DFT results

Mo$_{3}$Na$_{16}$O$_{32}$W$_{5}$ in P-43m, Li in an interstitial position
functional: r²SCAN
E$_{b}$ of one added Li atom: -0.29 eV
insertion voltage for a single Li atom: -0.29 V
change in cell volume induced by one extra lithium atom: 9.4 Å3
change in total magnetic moment of the cell on adding one Li atom: 1 μ_B

K2Li3InS4 in P4222, interstitial Li
functional: GGA-PBEsol
E$_{b}$ of one added Li atom: -0.64 eV
insertion voltage for a single Li atom: -0.64 V

Cs$_{2}$InLi$_{3}$S$_{4}$ in Ibam, Li self-interstitial
functional: r²SCAN
E$_{b}$ of one added Li atom: -0.90 eV
insertion voltage for a single Li atom: -0.90 V
change in cell volume induced by one extra lithium atom: 26.2 Å3
change in total magnetic moment of the cell on adding one Li atom: 1 μ_B